## elemental silicon-I, interstitial Rh (Rh$_{\mathrm{i}}$), charge 0, spin 1/2, about C2v symmetry, nucleus: Si with 4 Si at 2.34 to 2.39 Å and 1 Rh at 2.50 Å, 2.5 Å from the atom with the most spin, mean of 2 alike
DD-PBE0 on HSE06 geometries results
remark: sensitive to the k-mesh
local spin population from Voronoi analysis: 0.050 electrons

## reaction MoH2Cp2* → MoH2(cyclo[CCHCHCHCH])(Cp)* + H* on Mo(110) precovered with 1.1 (Cp) per nm², 1.75 nm² surface supercell
rev-vdW-DF2 results
remark: this method missed its lab check on clean surfaces' barriers; it may split as it lands
activation energy (E$_a$) relative to the adsorbed reactant state: 0.95 eV

## zinc-blende indium monophosphide, Rh incorporated on the In sublattice (Rh$_{\mathrm{In}}$)
r2SCAN+rVV10 with HSE06 band edges results
remark: less sure for a partly filled d or f shell; a charge may not be stable
(1+/2+) defect level above the top of the valence band: 0.19 eV
(1+/2+) defect level below the bottom of the conduction band: 1.22 eV

## clean (10$\bar{1}$0) surface of GaN, surface N atom (bonded to 3 Ga, and to Hf of the adsorbate; 0.1 Å above the adsorbate-free surface's top heavy atom; one of 2 alike) beside the adsorbed product of the step HfCl4 → HfCl3* + Cl*, adsorption density 1.01 nm⁻²
r2SCAN ΔSCF on r2SCAN+rVV10 geometries results
remark: its lab check passed, but had no case like this; the product may have lower forms
N 1s XPS peak position on a binding-energy scale zeroed at the adsorbate-free surface's vacuum level and calibrated with one measured line: 401.77 eV
nitrogen 1s core-electron binding energy shift (ΔCEBE) from the same level in the substrate: -0.02 eV
initial-state contribution to the N 1s core-level shift relative to the substrate peak: -0.04 eV
screening component of the substrate-referenced nitrogen 1s binding-energy shift: 0.02 eV